[r2SCAN+D3(BJ)] BaMgZnGa2 in No. 119, -1% uniaxial deformation along [110]: density of electronic states g(E) within roughly 0.2 eV on either side of the Fermi level = 0.413 states/eV per atom, strain energy E_s = 0.537 meV per atom, axial stress under uniaxial loading (tensile positive) = -0.788 GPa
[MACE-MPA-0+D3(BJ) (machine-learned potential)] Ba2GaTaO6 in No. 225: bulk elastic modulus = 155 GPa
[DFT (r2SCAN)] Rb2SO2F4 in I4/mmm: theoretical density = 3.460 g cm⁻³, mean NN distance = 1.950 Å, unit cell dimension a = 5.889 Å, unit-cell edge length c = 8.605 Å, mean bond length between the S site and its 6 nearest neighbours = 1.674 Å
[DFT (PBEsol)] CsYLuF7 in No. 38, fixed CsLuScF7 cell (remark: without LO-TO splitting): maximum zone-center phonon frequency (no LO-TO splitting) = 549 cm-1
[DFT (PBEsol)] Co4Ni in No. 71: minimum optical phonon frequency ω_min at the Γ point (imaginary modes negative) = 122.6 cm-1
[PBE0-1/3] ordered Cs0.5Rb1.5TlInTe2 in No. 6: calculated VBM–CBM gap = 2.6 eV
[DFT (r2SCAN)] Sc2GaN3 in No. 139: V/N = 11 Å³ per atom
[OFR2] MgSc3N in No. 221: formation energy = -0.9 eV atom⁻¹
[hybrid DFT (HSE06)] L12 TiPd3 in No. 221 (remark: doubtful: the average over energy may be far from the value at the Fermi level itself, and can even change the other way): density of electronic states g(E) within roughly 0.2 eV on either side of the Fermi level = 0.304 states/eV per atom
[DFT (r2SCAN)] ordered Ge0.25Si0.75 in No. 187, (0001) in-plane biaxial strain of -3%: calculated VBM–CBM gap = 0.5 eV
[v2-sregTM] In2NP in No. 160: density of electronic states g(E) within roughly 0.2 eV on either side of the Fermi level = 0.113 states/eV per atom
[PBEsol+SOC] Nb3MoS8 in R3m: density of electronic states g(E) within roughly 0.4 eV on either side of the Fermi level = 0.626 states/eV per atom